Task: estimate the HSE06 hybrid DFT result for 2H-YCuO2(11-20) (3.5 Å slab).
Answer: electron affinity (EA) 2.00 eV